Computed values

| crystal | case | method | remark | result |
|---|---|---|---|---|
| pristine (110) facet of W | ordered monolayer of the thiol C11H22S (R-SH → RS* + ½ H2, R = undec-10-enyl), surface density 4.72 molecules per nm², 1 in each cell | r2SCAN+rVV10 on rev-vdW-DF2 geometries | this kind of calculation missed its lab check; such changes were mostly too negative | work function shift relative to the uncoated surface -2.00 eV |
| bare α-Al2O3(0001) slab | ordered monolayer of the thiol C12H10S (R-SH → RS* + H*, R = biphenyl-4-yl, H* on a surface anion), surface density 2.56 molecules per nm², 1 in each cell | r2SCAN+rVV10 on rev-vdW-DF2 geometries | this kind of calculation missed its lab check; such changes were mostly too negative | coating-induced vacuum level shift without band bending -0.53 eV |
| bare Mo(110) | ordered monolayer of the phosphonic acid C2H7O3P (R-PO(OH)2 → RPO3H* + ½ H2, R = ethyl), 4.09 molecules per nm², 2 per cell | optB88-vdW on rev-vdW-DF2 geometries | this kind of calculation missed its lab check; such changes were mostly too negative; noisy by about 0.05 eV | work function shift relative to the uncoated surface -2.57 eV |
| bare TiN(100) | ordered monolayer of the amine C18H39N (R-NH2 → RNH2*, R = octadecyl), 4.48 molecules per nm², 2 per cell | r2SCAN+rVV10 on rev-vdW-DF2 geometries | this kind of calculation missed its lab check; such changes were mostly too negative | work function shift relative to the uncoated surface -1.84 eV |
| clean (001) surface of monoclinic WO3 | ordered monolayer of the carboxylic acid C13H10O2 (R-COOH → RCOO* + H*, R = biphenyl-4-yl, H* on a surface anion), surface density 1.84 molecules per nm², 1 in each cell | BEEF-vdW on rev-vdW-DF2 geometries | this kind of calculation missed its lab check; such changes were mostly too negative; protons moved, so the layer isn't quite the equation's product | coating-induced vacuum level shift without band bending -1.54 eV |
| clean (001) surface of monoclinic HfO2 | ordered monolayer of the thiol C6H6S (R-SH → RS* + H*, R = phenyl, H* on a surface anion), surface density 2.53 molecules per nm², 2 in each cell | BEEF-vdW on rev-vdW-DF2 geometries | this kind of calculation missed its lab check; such changes were mostly too negative; includes a rearrangement of the surface | coating-induced vacuum level shift without band bending -0.62 eV |
| bare Cu(111) | ordered monolayer of the phosphonic acid C18H39O3P (R-PO(OH)2 → RPO3H* + ½ H2, R = octadecyl), 4.55 molecules per nm², 1 per cell | BEEF-vdW on rev-vdW-DF2 geometries | this kind of calculation missed its lab check; such changes were mostly too negative | work function shift relative to the uncoated surface -0.84 eV |
| TiO2(101) (anatase, clean surface) | ordered monolayer of the thiol C10H5F17S (R-SH → RS* + H*, R = 1H,1H,2H,2H-perfluorodecyl, H* on a surface anion), surface density 3.45 molecules per nm², 2 in each cell | rev-vdW-DF2 | this kind of calculation missed its lab check; such changes were mostly too negative; protons moved, so the layer isn't quite the equation's product | coating-induced vacuum level shift without band bending 0.25 eV |